Computed values

DFT (r2SCAN) predicts that Ti2GeO6 [I4/m] has a cell volume per atom of 11.0 A^3/atom.